At the HSE06 level, tetragonal RhRuSr2Si2 (space group P-4m2, No. 115) shows a computed E_gap of 0.00 eV.
At the r²SCAN level, trigonal Ga3PAs2 (space group P3m1, No. 156) (uniaxial ε_[0001] = +1.5%, ε⊥ = 0) shows a computed E_gap of 1.13 eV.
At the HSE12 level, rhombohedral Sn3Ge2SiN8 (space group R3m, No. 160) shows a computed E_gap of 2.35 eV.
According to BLYP, SrMgZrPt2 (space group I-4m2) has a computed E_gap of 0.00 eV.
According to GFN1-xTB (tight binding), trigonal Mo2WS5Te (space group P3m1, No. 156) (biaxially strained by +1% in the (0001) plane, cell otherwise fixed) (remark: doubtful: it relaxed to a cell whose proportions differ from the given one's by over 8%) has a computed E_gap of 0.20 eV.
According to HSE06, tetragonal Au4Lu (space group I4/mmm, No. 139) has a computed E_gap of 0.00 eV.
At the M05-2X level, orthorhombic AlGa4P5 (space group Imm2, No. 44) shows a computed E_gap of 4.06 eV.
At the r2SCAN+D3(BJ) level, tetragonal TlPt2Hf2Sb (space group I-42d, No. 122) (lattice fixed to that of Hf2Pt2AlSb) shows a computed E_gap of 0.98 eV.
At the vdW-DF2 level, tetragonal Al2GaAs3 (space group I-4m2, No. 119) shows a computed E_gap of 0.50 eV.
At the MS1 level, rhombohedral Al3In4Sb3As4 (space group R3m, No. 160) shows a computed E_gap of 0.00 eV.
According to SCAN+rVV10, tetragonal NiRh2AlC (space group P4/mmm, No. 123) has a computed E_gap of 0.00 eV.
At the HSE06 level, tetragonal Li2K2SeTe (space group P4mm, No. 99) shows a computed E_gap of 3.24 eV.